Au(100)/MgO/NiO/MgO stack strained 1% in compression
functional: our DFT code (PBE)
electronic work function φ: 3.46 eV
ordering energy ΔE: 207 meV
work of separation (WoS): 0.496 J/m^2

Pd(100)/MgO/NiO/MgO stack under 1.2% compressive strain
functional: PBE+U
electronic work function φ: 3.51 eV
ordering energy ΔE: 111 meV
in-plane stress of the film: -29.5 N/m
work of separation (WoS): 0.678 J/m^2

Os/Co3/Cu2 (ε = −0.8%)
functional: spin-polarised PBEsol
electronic work function φ: 4.63 eV
W_sep of the cap: 3.77 J/m^2

Ag(100)|NiO|NiO|NiO at +0.7% strain
functional: VASP (PBE+U)
electronic work function φ: 3.55 eV
ordering energy ΔE: 58.8 meV
work of separation (WoS): 0.469 J/m^2

rhodium with successive overlayers of Co1, Re1 and Zn1 (strain +1.5%)
functional: spin-polarised PBEsol
electronic work function φ: 4.80 eV
W_sep of the cap: 6.68 J/m^2

Ag(100)|NiO|NiO|MnO at +2% strain
functional: our DFT code (r2SCAN)
electronic work function φ: 3.23 eV
ordering energy ΔE: 82.2 meV
in-plane stress of the film: 4.71 N/m
work of separation (WoS): 0.985 J/m^2

Ag(100)|MgO|NiO|NiO at +1% strain
functional: VASP (PBE+U)
electronic work function φ: 3.64 eV
ordering energy ΔE: 47.3 meV
work of separation (WoS): 0.382 J/m^2

Au(100)|MgO|MnO at −2% strain
functional: VASP (PBE+U)
electronic work function φ: 3.72 eV
ordering energy ΔE: -94.0 meV
in-plane stress of the film: -7.61 N/m
work of separation (WoS): 0.839 J/m^2

2% tensile-strained Pd(100)/NiO/NiO/NiO stack
functional: VASP (PBE+U)
electronic work function φ: 3.79 eV
ordering energy ΔE: 71.5 meV
work of separation (WoS): 0.829 J/m^2

Pt(100)|MgO|NiO|MgO at +0.6% strain
functional: PBE+U
electronic work function φ: 3.57 eV
ordering energy ΔE: 92.7 meV
work of separation (WoS): 0.720 J/m^2

Os/Co4/Zn2 (ε = −2.5%)
functional: spin-polarised PBEsol
electronic work function φ: 4.50 eV

MnO/ZnO/Ag(100)
functional: VASP (PBE+U)
electronic work function φ: 3.52 eV
ordering energy ΔE: -9.39 meV
in-plane stress of the film: -5.69 N/m
work of separation (WoS): 0.354 J/m^2

MnO/MgO/Mo(100) under 1.2% compressive strain
functional: our DFT code (PBE)
electronic work function φ: 2.62 eV
ordering energy ΔE: 65.6 meV
in-plane stress of the film: 2.26 N/m
work of separation (WoS): 2.12 J/m^2

MnO/MgO/Ag(100) under 1.2% compressive strain
functional: our DFT code (PBE)
electronic work function φ: 3.20 eV
ordering energy ΔE: -40.0 meV
in-plane stress of the film: -2.39 N/m
work of separation (WoS): 0.892 J/m^2